DFT results

HSE06 on r2SCAN geometries predicts that Si on Ge's site at the perfect screw dislocation in Ge (space group Fd-3m) (Burgers vector 1/2⟨110⟩, line along ⟨110⟩, core structure: glide set, reconstructed with a double period, one defect per 16.1 Å of line) (remark: the same calculation in r2SCAN missed its lab check in Si; only the best place tried, as it's hardly bound or is repelled; an electronic state is unsure) has a binding energy to the dislocation (positive if they attract, charge 0) of 0.02 eV.

dielectric-dependent r2SCAN hybrid on r2SCAN geometries gives C on Ga's site at the Ga core of the Frank partial of vacancy type in GaAs (space group F-43m) (Burgers vector 1/3⟨111⟩, line along ⟨110⟩, fault plane (111), lowest core structure found, one defect per 16.0 Å of line) (remark: the same calculation in r2SCAN missed its lab check in Si; includes the potential of a charged line, which depends on the cell) a binding energy to the dislocation (positive if they attract, Fermi level at mid-gap, charge -1 at the core and +1 in the bulk) of 1.94 eV.

HSE06 on r2SCAN geometries gives interstitial Ar at the Frank partial of interstitial type in Si (space group Fd-3m) (Burgers vector 1/3⟨111⟩, line along ⟨110⟩, fault plane (111), core structure: 5/7 ring, with every atom fourfold, one defect per 15.4 Å of line) (remark: the same calculation in r2SCAN missed its lab check) a binding energy to the dislocation (positive if they attract, charge 0) of 2.92 eV and a binding energy to the dislocation (positive if they attract, charge -1) of 3.42 eV.

dielectric-dependent r2SCAN hybrid on r2SCAN geometries gives Be dopant on the Si sublattice at the C-core Lomer dislocation (pure edge) in silicon carbide (space group #216) (Burgers vector 1/2⟨110⟩, line along ⟨110⟩, glide plane (001), core structure: 5/7 ring, one defect per 12.3 Å of line) (remark: the same calculation in r2SCAN missed its lab check in Si; the crystal between the cell's cores is strongly sheared) a binding energy to the dislocation (positive if they attract, Fermi level at mid-gap, charge 0 at the core and -1 in the bulk) of 0.97 eV.

DFT-r2SCAN gives Mn_In substitutional defect in the In core of a 60° full dislocation in indium phosphide (space group #216) (Burgers vector 1/2⟨110⟩, line along ⟨110⟩, glide plane (111), core structure: glide set, with a 5/7 ring and a single period, one defect per 16.7 Å of line) (remark: this method missed its lab check in Si; includes the potential of a charged line, which depends on the cell) a binding energy to the dislocation (positive if they attract, charge -1) of 0.26 eV.